{"formula": "tetragonal Co3Ni3Ru2", "sg": "P-4m2", "xc": "PW91", "magnetic moment [Bohr magnetons per atom]": 0.72}
{"formula": "monoclinic IMnSbSe2", "sg": "C2/m", "case": "spins ferromagnetic", "xc": "DFT (r2SCAN)", "largest single-site spin moment (m_max) [μ_B]": 4.448}